First-principles data

At the optB88-vdW level, SnSSe (P-3m1) shows a softest optical mode frequency at q = 0 (negative if unstable) of 27.70 cm-1. At the PBE level, ordered Cd0.25Zn0.75O (Amm2) (+4.5% biaxial strain in the (001) plane) shows a softest optical mode frequency at q = 0 (negative if unstable) of 56.25 cm-1. According to bond-order (force field), zinc-blende CdSe (F-43m) (+1% biaxial strain in the (001) plane) has a softest optical mode frequency at q = 0 (negative if unstable) of 223.1 cm-1. At the PET-MAD-S 1.6 (machine-learned potential) level, ScYN2 (P4/mmm) shows a softest optical mode frequency at q = 0 (negative if unstable) of 36.69 cm-1.